First-principles data

* tetragonal Zr2AgIn [P4/mmm], Cd atom occupying an Ag lattice site, 1/8 substitution: PET-OMAD-S (machine-learned potential) energy of substitution -0.2 eV
* monoclinic ScSe2(001) [C2/m], 15.7 Å thick layer: PBEsol EA 4.4 eV
* monoclinic Y2Ni6Al3Tl [C2/m]: TM (remark: doubtful: it includes the strain energy of another functional's geometry) mixing energy relative to YNi3Al2 and YNi3Tl2 in the Cmmm structure 5.117 meV per atom
* tetragonal yttrium lithium fluoride (LiYF4) [I4_1/a], (001) surface plane, 13.3 Å thick layer: HSE06 surface energy γ 0.7 J m⁻²
* rhombohedral Cu6Zn(10-11) [R-3], 12.7 Å thick layer: LDA E_vac − EF 4.7 eV
* monoclinic HfZr2Se3Te3 [Cm]: r2SCAN+SOC density of states N(E) averaged over approximately EF ± 0.2 eV 0.167 states/eV per atom
* Cu8Sb, (110) film, ≈11 Å thick, Cu → Ag substitution at the outermost Cu sites: HSE06 E_vac − EF 4.6 eV
* FrCrSe2 [R-3m]: r2SCAN average volume per atom 27 Å^3/atom
* T2-Ta5B2Si [I4/mcm], neutral B self-interstitial, 32 atoms/cell: r2SCAN density of states N(E) averaged over approximately EF ± 0.4 eV 0.276 states/eV per atom
* chalcopyrite ZGP: LDA stiffness matrix element C44 71.06 GPa, Poisson's ratio (Voigt–Reuss–Hill average) 0.241, longitudinal sound velocity vl (polycrystalline) 6.131 km s⁻¹, vt (polycrystal) 3.580 km s⁻¹, θD from elastic constants 441.6 K [experimental value: Debye temperature 428 K (tetragonal, single crystal)]
* orthorhombic magnesium orthovanadate (Mg3V2O8) [Cmce]: HSE03 theoretical largest gap near EF 4.689 eV, theoretical occupied-unoccupied gap 4.689 eV [experimental value: optical gap 3.85 eV (fundamental absorption boundary, optical absorption)]
* trigonal SrRuFeO6 [P312]: HSEsol theoretical largest gap near EF 1.676 eV, theoretical occupied-unoccupied gap 1.676 eV, maximum atom-resolved spin moment 2.734 Bohr magnetons
* Ti3RhCo2Ir6 [P2/m]: HSE06 density of states N(E) averaged over approximately EF ± 0.4 eV 0.524 states/eV per atom
* monoclinic Sn4Ge4Se5Te3 [Pm], sheet, 2L: rev-vdW-DF2 (remark: doubtful: the cells may differ in a second way, such as a distortion that only some of them made, so their differences needn't come from the stated change) harmonic average of the effective mass of holes over crystal directions 0.176 m_0
* tetragonal PtAu(001) [P4/nmm], 8.1 Å thick layer: r2SCAN E_vac − EF 5.2 eV
* tetragonal RuRh3 [I4/mmm], neutral Ru-on-Rh antisite defect (site 1 of 2), 32 atoms/cell: PBEsol density of states N(E) averaged over approximately EF ± 0.4 eV 1.173 states/eV per atom